{"formula": "As2 Li1 Pd2 Y1", "sg": "P-3m1, #164", "xc": "r²SCAN", "r2SCAN plasma frequency [eV]": 5.04, "300 K resistivity of 8-nm-wide square nanowires calculated with the r²SCAN functional [micro-ohm cm]": 43.4, "phonon-limited resistivity at 77 K from the Ziman formula (r2SCAN) [micro-ohm cm]": 6.14, "temperature coefficient of resistivity (TCR) due to electron-phonon scattering at room temperature [% per K]": 0.35, "electron transport lifetime τ_tr at room temperature (Drude model, r2SCAN) [fs]": 6.2, "ρ_max/ρ_min over crystal directions in r2SCAN": 1.16}
{"formula": "Rb2Zn3GaP4", "sg": "C222", "xc": "r²SCAN", "r2SCAN plasma frequency [eV]": 2.72, "300 K resistivity of 8-nm-wide square nanowires calculated with the r²SCAN functional [micro-ohm cm]": 58.7, "resistivity due to phonon scattering at 77 K, calculated with Ziman's formula [micro-ohm cm]": 8.89, "r2SCAN relative temperature coefficient of the electron-phonon resistivity, d(ln ρ)/dT, at room temperature [% per K]": 0.359, "electron transport lifetime τ_tr at room temperature (Drude model, r2SCAN) [fs]": 12.9, "ρ_max/ρ_min over crystal directions in r2SCAN": 72.91}
{"formula": "Ag1 H2 Rh1", "sg": "R-3m, #166", "xc": "r²SCAN", "r2SCAN plasma frequency [eV]": 5.69, "300 K resistivity of 8-nm-wide square nanowires calculated with the r²SCAN functional [micro-ohm cm]": 16.9, "phonon-limited resistivity at 77 K from the Ziman formula (r2SCAN) [micro-ohm cm]": 0.97, "temperature coefficient of resistivity (TCR) due to electron-phonon scattering at room temperature [% per K]": 0.52, "electron transport lifetime τ_tr at room temperature (Drude model, r2SCAN) [fs]": 19.7, "ρ_max/ρ_min over crystal directions in r2SCAN": 1.03}
{"formula": "antiperovskite Sc3InN", "xc": "r²SCAN", "r2SCAN plasma frequency [eV]": 2.97, "300 K resistivity of 8-nm-wide square nanowires calculated with the r²SCAN functional [micro-ohm cm]": 49.3, "phonon-limited resistivity at 77 K from the Ziman formula (r2SCAN) [micro-ohm cm]": 1.61, "r2SCAN relative temperature coefficient of the electron-phonon resistivity, d(ln ρ)/dT, at room temperature [% per K]": 0.42, "electron mean free time in the Drude model at room temperature [fs]": 25.8, "ρ_max/ρ_min over crystal directions in r2SCAN": 1}
{"formula": "Ge1 Te1 Zr1", "sg": "P4/nmm, #129", "xc": "r²SCAN", "r2SCAN plasma frequency [eV]": 3.44, "300 K resistivity of 8-nm-wide square nanowires calculated with the r²SCAN functional [micro-ohm cm]": 40.5, "phonon-limited resistivity at 77 K from the Ziman formula (r2SCAN) [micro-ohm cm]": 2.82, "r2SCAN relative temperature coefficient of the electron-phonon resistivity, d(ln ρ)/dT, at room temperature [% per K]": 0.37, "electron transport lifetime τ_tr at room temperature (Drude model, r2SCAN) [fs]": 20.4, "electrical resistivity anisotropy ratio (max/min)": 10.24}
{"formula": "L12 LaPb3", "sg": "Pm-3m, #221", "xc": "r²SCAN", "r2SCAN plasma frequency [eV]": 6.64, "300 K resistivity of 8-nm-wide square nanowires calculated with the r²SCAN functional [micro-ohm cm]": 37.7, "resistivity due to phonon scattering at 77 K, calculated with Ziman's formula [micro-ohm cm]": 5.50, "r2SCAN relative temperature coefficient of the electron-phonon resistivity, d(ln ρ)/dT, at room temperature [% per K]": 0.34, "electron transport lifetime τ_tr at room temperature (Drude model, r2SCAN) [fs]": 4.7, "ρ_max/ρ_min over crystal directions in r2SCAN": 1}
{"formula": "ScMgRhPt", "sg": "P4/nmm", "xc": "r²SCAN", "r2SCAN plasma frequency [eV]": 4.55, "phonon-limited resistivity at 77 K from the Ziman formula (r2SCAN) [micro-ohm cm]": 1.41, "r2SCAN relative temperature coefficient of the electron-phonon resistivity, d(ln ρ)/dT, at room temperature [% per K]": 0.36, "electron mean free time in the Drude model at room temperature [fs]": 29.3, "ρ_max/ρ_min over crystal directions in r2SCAN": 1.42, "electrical resistivity due to phonon scattering at room temperature in the direction of highest conductivity, calculated with r²SCAN [micro-ohm cm]": 6.46}
{"formula": "H1 In1 Pd3", "sg": "Pm-3m, #221", "xc": "r²SCAN", "r2SCAN plasma frequency [eV]": 3.19, "300 K resistivity of 8-nm-wide square nanowires calculated with the r²SCAN functional [micro-ohm cm]": 61.9, "resistivity due to phonon scattering at 77 K, calculated with Ziman's formula [micro-ohm cm]": 2.10, "r2SCAN relative temperature coefficient of the electron-phonon resistivity, d(ln ρ)/dT, at room temperature [% per K]": 0.42, "electron transport lifetime τ_tr at room temperature (Drude model, r2SCAN) [fs]": 33.6, "ρ_max/ρ_min over crystal directions in r2SCAN": 1}
{"formula": "La1 Ru1 Si1", "sg": "P4/nmm, #129", "xc": "r²SCAN", "r2SCAN plasma frequency [eV]": 3.53, "300 K resistivity of 8-nm-wide square nanowires calculated with the r²SCAN functional [micro-ohm cm]": 55.3, "phonon-limited resistivity at 77 K from the Ziman formula (r2SCAN) [micro-ohm cm]": 9.90, "r2SCAN relative temperature coefficient of the electron-phonon resistivity, d(ln ρ)/dT, at room temperature [% per K]": 0.36, "electron transport lifetime τ_tr at room temperature (Drude model, r2SCAN) [fs]": 7.3, "ρ_max/ρ_min over crystal directions in r2SCAN": 1.34}
{"formula": "Br1 Ir2 La2", "sg": "P-6m2, #187", "xc": "r²SCAN", "r2SCAN plasma frequency [eV]": 2.06, "300 K resistivity of 8-nm-wide square nanowires calculated with the r²SCAN functional [micro-ohm cm]": 128.5, "phonon-limited resistivity at 77 K from the Ziman formula (r2SCAN) [micro-ohm cm]": 28.78, "r2SCAN relative temperature coefficient of the electron-phonon resistivity, d(ln ρ)/dT, at room temperature [% per K]": 0.35, "electron transport lifetime τ_tr at room temperature (Drude model, r2SCAN) [fs]": 8.3, "electrical resistivity anisotropy ratio (max/min)": 4.22}
{"formula": "Ge1 H1 Y1", "sg": "Cmcm, #63", "xc": "r²SCAN", "r2SCAN plasma frequency [eV]": 3.47, "300 K resistivity of 8-nm-wide square nanowires calculated with the r²SCAN functional [micro-ohm cm]": 39.3, "phonon-limited resistivity at 77 K from the Ziman formula (r2SCAN) [micro-ohm cm]": 4.33, "temperature coefficient of resistivity (TCR) due to electron-phonon scattering at room temperature [% per K]": 0.407, "electron transport lifetime τ_tr at room temperature (Drude model, r2SCAN) [fs]": 14.0, "ρ_max/ρ_min over crystal directions in r2SCAN": 2.12}
{"formula": "LaPt5", "sg": "P6/mmm", "xc": "r²SCAN", "r2SCAN plasma frequency [eV]": 4.99, "300 K resistivity of 8-nm-wide square nanowires calculated with the r²SCAN functional [micro-ohm cm]": 19.4, "phonon-limited resistivity at 77 K from the Ziman formula (r2SCAN) [micro-ohm cm]": 4.65, "r2SCAN relative temperature coefficient of the electron-phonon resistivity, d(ln ρ)/dT, at room temperature [% per K]": 0.34, "electron transport lifetime τ_tr at room temperature (Drude model, r2SCAN) [fs]": 8.8, "ρ_max/ρ_min over crystal directions in r2SCAN": 2.14}
{"formula": "Li1 Pd2 Sn1", "sg": "Fm-3m, #225", "xc": "r²SCAN", "r2SCAN plasma frequency [eV]": 7.62, "300 K resistivity of 8-nm-wide square nanowires calculated with the r²SCAN functional [micro-ohm cm]": 21.5, "phonon-limited resistivity at 77 K from the Ziman formula (r2SCAN) [micro-ohm cm]": 1.94, "r2SCAN relative temperature coefficient of the electron-phonon resistivity, d(ln ρ)/dT, at room temperature [% per K]": 0.35, "electron transport lifetime τ_tr at room temperature (Drude model, r2SCAN) [fs]": 9.1, "ρ_max/ρ_min over crystal directions in r2SCAN": 1}
{"formula": "NiAs-type CoSb", "xc": "r²SCAN", "r2SCAN plasma frequency [eV]": 5.56, "300 K resistivity of 8-nm-wide square nanowires calculated with the r²SCAN functional [micro-ohm cm]": 17.9, "phonon-limited resistivity at 77 K from the Ziman formula (r2SCAN) [micro-ohm cm]": 1.61, "r2SCAN relative temperature coefficient of the electron-phonon resistivity, d(ln ρ)/dT, at room temperature [% per K]": 0.36, "electron transport lifetime τ_tr at room temperature (Drude model, r2SCAN) [fs]": 15.6, "electrical resistivity anisotropy ratio (max/min)": 1.90}
{"formula": "Rh4 Tc1", "sg": "R-3m, #166", "xc": "r²SCAN", "r2SCAN plasma frequency [eV]": 7.84, "300 K resistivity of 8-nm-wide square nanowires calculated with the r²SCAN functional [micro-ohm cm]": 11.8, "phonon-limited resistivity at 77 K from the Ziman formula (r2SCAN) [micro-ohm cm]": 1.30, "r2SCAN relative temperature coefficient of the electron-phonon resistivity, d(ln ρ)/dT, at room temperature [% per K]": 0.37, "electron transport lifetime τ_tr at room temperature (Drude model, r2SCAN) [fs]": 7.9, "electrical resistivity anisotropy ratio (max/min)": 2.51}
{"formula": "Ca1 H4 Pd2 Sr1", "sg": "P4mm, #99", "xc": "r²SCAN", "r2SCAN plasma frequency [eV]": 4.12, "300 K resistivity of 8-nm-wide square nanowires calculated with the r²SCAN functional [micro-ohm cm]": 11.1, "phonon-limited resistivity at 77 K from the Ziman formula (r2SCAN) [micro-ohm cm]": 1.41, "temperature coefficient of resistivity (TCR) due to electron-phonon scattering at room temperature [% per K]": 0.51, "electron transport lifetime τ_tr at room temperature (Drude model, r2SCAN) [fs]": 27.7, "ρ_max/ρ_min over crystal directions in r2SCAN": 119.28}
{"formula": "As3 Sn1", "sg": "R-3m, #166", "xc": "r²SCAN", "r2SCAN plasma frequency [eV]": 3.88, "300 K resistivity of 8-nm-wide square nanowires calculated with the r²SCAN functional [micro-ohm cm]": 45.2, "phonon-limited resistivity at 77 K from the Ziman formula (r2SCAN) [micro-ohm cm]": 5.24, "r2SCAN relative temperature coefficient of the electron-phonon resistivity, d(ln ρ)/dT, at room temperature [% per K]": 0.35, "electron transport lifetime τ_tr at room temperature (Drude model, r2SCAN) [fs]": 11.5, "electrical resistivity anisotropy ratio (max/min)": 1.64}
{"formula": "NiAs-type AlP", "sg": "P63/mmc", "xc": "r²SCAN", "r2SCAN plasma frequency [eV]": 3.10, "300 K resistivity of 8-nm-wide square nanowires calculated with the r²SCAN functional [micro-ohm cm]": 47.7, "phonon-limited resistivity at 77 K from the Ziman formula (r2SCAN) [micro-ohm cm]": 3.23, "r2SCAN relative temperature coefficient of the electron-phonon resistivity, d(ln ρ)/dT, at room temperature [% per K]": 0.40, "electron transport lifetime τ_tr at room temperature (Drude model, r2SCAN) [fs]": 14.6, "ρ_max/ρ_min over crystal directions in r2SCAN": 1.8}
{"formula": "Si1 Sr1 Zn1", "sg": "P63/mmc, #194", "xc": "r²SCAN", "r2SCAN plasma frequency [eV]": 1.74, "300 K resistivity of 8-nm-wide square nanowires calculated with the r²SCAN functional [micro-ohm cm]": 111.9, "phonon-limited resistivity at 77 K from the Ziman formula (r2SCAN) [micro-ohm cm]": 10.59, "temperature coefficient of resistivity (TCR) due to electron-phonon scattering at room temperature [% per K]": 0.37, "electron transport lifetime τ_tr at room temperature (Drude model, r2SCAN) [fs]": 21.3, "ρ_max/ρ_min over crystal directions in r2SCAN": 4.27}
{"formula": "TiP-type HfP", "xc": "r²SCAN", "r2SCAN plasma frequency [eV]": 3.34, "300 K resistivity of 8-nm-wide square nanowires calculated with the r²SCAN functional [micro-ohm cm]": 45.4, "phonon-limited resistivity at 77 K from the Ziman formula (r2SCAN) [micro-ohm cm]": 4.36, "r2SCAN relative temperature coefficient of the electron-phonon resistivity, d(ln ρ)/dT, at room temperature [% per K]": 0.37, "electron transport lifetime τ_tr at room temperature (Drude model, r2SCAN) [fs]": 15.6, "ρ_max/ρ_min over crystal directions in r2SCAN": 1.74}
{"formula": "V7Pt", "sg": "Im-3m", "xc": "r²SCAN", "r2SCAN plasma frequency [eV]": 4.51, "300 K resistivity of 8-nm-wide square nanowires calculated with the r²SCAN functional [micro-ohm cm]": 40.7, "phonon-limited resistivity at 77 K from the Ziman formula (r2SCAN) [micro-ohm cm]": 2.60, "r2SCAN relative temperature coefficient of the electron-phonon resistivity, d(ln ρ)/dT, at room temperature [% per K]": 0.38, "electron transport lifetime τ_tr at room temperature (Drude model, r2SCAN) [fs]": 10.4, "ρ_max/ρ_min over crystal directions in r2SCAN": 1}
{"formula": "ThCr2Si2-type BaRh2As2", "xc": "r²SCAN", "r2SCAN plasma frequency [eV]": 4.10, "300 K resistivity of 8-nm-wide square nanowires calculated with the r²SCAN functional [micro-ohm cm]": 49.2, "resistivity due to phonon scattering at 77 K, calculated with Ziman's formula [micro-ohm cm]": 7.15, "r2SCAN relative temperature coefficient of the electron-phonon resistivity, d(ln ρ)/dT, at room temperature [% per K]": 0.35, "electron transport lifetime τ_tr at room temperature (Drude model, r2SCAN) [fs]": 7.4, "ρ_max/ρ_min over crystal directions in r2SCAN": 1.19}
{"formula": "Li5In2Al2", "sg": "P-3m1", "xc": "r²SCAN", "r2SCAN plasma frequency [eV]": 4.64, "300 K resistivity of 8-nm-wide square nanowires calculated with the r²SCAN functional [micro-ohm cm]": 34.8, "phonon-limited resistivity at 77 K from the Ziman formula (r2SCAN) [micro-ohm cm]": 1.28, "r2SCAN relative temperature coefficient of the electron-phonon resistivity, d(ln ρ)/dT, at room temperature [% per K]": 0.39, "electron transport lifetime τ_tr at room temperature (Drude model, r2SCAN) [fs]": 20.8, "ρ_max/ρ_min over crystal directions in r2SCAN": 1.04}
{"formula": "B1 Co1 La1 N1", "sg": "P4/nmm, #129", "xc": "r²SCAN", "r2SCAN plasma frequency [eV]": 2.64, "300 K resistivity of 8-nm-wide square nanowires calculated with the r²SCAN functional [micro-ohm cm]": 75.4, "phonon-limited resistivity at 77 K from the Ziman formula (r2SCAN) [micro-ohm cm]": 3.70, "r2SCAN relative temperature coefficient of the electron-phonon resistivity, d(ln ρ)/dT, at room temperature [% per K]": 0.42, "electron mean free time in the Drude model at room temperature [fs]": 21.7, "ρ_max/ρ_min over crystal directions in r2SCAN": 1.13}
{"formula": "Al1 Na1 Si1", "sg": "P4/nmm, #129", "xc": "r²SCAN", "r2SCAN plasma frequency [eV]": 1.62, "phonon-limited resistivity at 77 K from the Ziman formula (r2SCAN) [micro-ohm cm]": 18.04, "r2SCAN relative temperature coefficient of the electron-phonon resistivity, d(ln ρ)/dT, at room temperature [% per K]": 0.38, "electron transport lifetime τ_tr at room temperature (Drude model, r2SCAN) [fs]": 13.4, "electrical resistivity anisotropy ratio (max/min)": 31.46, "phonon contribution to the resistivity at room temperature along the best-conducting axis [micro-ohm cm]": 94.05}
{"formula": "Lu1 Ni1 Os1 Si2", "sg": "I-4m2, #119", "xc": "r²SCAN", "r2SCAN plasma frequency [eV]": 4.36, "300 K resistivity of 8-nm-wide square nanowires calculated with the r²SCAN functional [micro-ohm cm]": 25.1, "phonon-limited resistivity at 77 K from the Ziman formula (r2SCAN) [micro-ohm cm]": 2.66, "r2SCAN relative temperature coefficient of the electron-phonon resistivity, d(ln ρ)/dT, at room temperature [% per K]": 0.38, "electron transport lifetime τ_tr at room temperature (Drude model, r2SCAN) [fs]": 14.6, "ρ_max/ρ_min over crystal directions in r2SCAN": 1.75}
{"formula": "LaMg2As2", "sg": "P-3m1", "xc": "r²SCAN", "r2SCAN plasma frequency [eV]": 3.40, "300 K resistivity of 8-nm-wide square nanowires calculated with the r²SCAN functional [micro-ohm cm]": 58.2, "phonon-limited resistivity at 77 K from the Ziman formula (r2SCAN) [micro-ohm cm]": 13.26, "r2SCAN relative temperature coefficient of the electron-phonon resistivity, d(ln ρ)/dT, at room temperature [% per K]": 0.35, "electron transport lifetime τ_tr at room temperature (Drude model, r2SCAN) [fs]": 6.5, "electrical resistivity anisotropy ratio (max/min)": 18.30}
{"formula": "C1 F1 La2", "sg": "R-3m, #166", "xc": "r²SCAN", "r2SCAN plasma frequency [eV]": 4.29, "300 K resistivity of 8-nm-wide square nanowires calculated with the r²SCAN functional [micro-ohm cm]": 47.9, "phonon-limited resistivity at 77 K from the Ziman formula (r2SCAN) [micro-ohm cm]": 4.25, "r2SCAN relative temperature coefficient of the electron-phonon resistivity, d(ln ρ)/dT, at room temperature [% per K]": 0.39, "electron transport lifetime τ_tr at room temperature (Drude model, r2SCAN) [fs]": 8.4, "ρ_max/ρ_min over crystal directions in r2SCAN": 1.3}
{"formula": "H2 Li2 Rh1", "sg": "I4/mmm, #139", "xc": "r²SCAN", "r2SCAN plasma frequency [eV]": 5.34, "300 K resistivity of 8-nm-wide square nanowires calculated with the r²SCAN functional [micro-ohm cm]": 13.0, "phonon-limited resistivity at 77 K from the Ziman formula (r2SCAN) [micro-ohm cm]": 1.83, "r2SCAN relative temperature coefficient of the electron-phonon resistivity, d(ln ρ)/dT, at room temperature [% per K]": 0.367, "electron mean free time in the Drude model at room temperature [fs]": 15.8, "ρ_max/ρ_min over crystal directions in r2SCAN": 77.52}
{"formula": "YRu2Ge2", "sg": "I4/mmm", "xc": "r²SCAN", "r2SCAN plasma frequency [eV]": 4.32, "300 K resistivity of 8-nm-wide square nanowires calculated with the r²SCAN functional [micro-ohm cm]": 24.7, "phonon-limited resistivity at 77 K from the Ziman formula (r2SCAN) [micro-ohm cm]": 3.42, "r2SCAN relative temperature coefficient of the electron-phonon resistivity, d(ln ρ)/dT, at room temperature [% per K]": 0.36, "electron transport lifetime τ_tr at room temperature (Drude model, r2SCAN) [fs]": 12.9, "electrical resistivity anisotropy ratio (max/min)": 1.94}
{"formula": "La2 Pd1 Sn4", "sg": "Amm2, #38", "xc": "r²SCAN", "r2SCAN plasma frequency [eV]": 3.59, "300 K resistivity of 8-nm-wide square nanowires calculated with the r²SCAN functional [micro-ohm cm]": 58.6, "phonon-limited resistivity at 77 K from the Ziman formula (r2SCAN) [micro-ohm cm]": 10.49, "r2SCAN relative temperature coefficient of the electron-phonon resistivity, d(ln ρ)/dT, at room temperature [% per K]": 0.34, "electron mean free time in the Drude model at room temperature [fs]": 7.8, "ρ_max/ρ_min over crystal directions in r2SCAN": 2.54}
{"formula": "Ca1 Cu2 Li1 Sb2", "sg": "P-3m1, #164", "xc": "r²SCAN", "r2SCAN plasma frequency [eV]": 3.71, "300 K resistivity of 8-nm-wide square nanowires calculated with the r²SCAN functional [micro-ohm cm]": 43.7, "phonon-limited resistivity at 77 K from the Ziman formula (r2SCAN) [micro-ohm cm]": 5.46, "temperature coefficient of resistivity (TCR) due to electron-phonon scattering at room temperature [% per K]": 0.35, "electron transport lifetime τ_tr at room temperature (Drude model, r2SCAN) [fs]": 12.7, "ρ_max/ρ_min over crystal directions in r2SCAN": 1.8}